First-principles data

(11-22)-oriented Hf2TaMn3 surface in P63/mmc
functional: DFT-r2SCAN
surface energy σ: 2.2 J/m^2

DyIr2Si2 in P4/nmm
functional: DFT-r2SCAN
bulk modulus B: 196 GPa

spinel CuCr2Te4
functional: DFT-r2SCAN
atomic volume: 25 Å³ per atom

TlCr(SO4)2 in C2/m
functional: a symmetry test for piezoelectricity
maximum piezoelectric energy-harvesting FOM (e31,f)²/(ε_0ε_r): 0.0 GPa
piezoelectric d coefficient for hydrostatic loading: 0.0 pC/N
highest piezoelectric charge constant in shear: 0.0 pC/N
max. thickness-shear k²: 0.0 %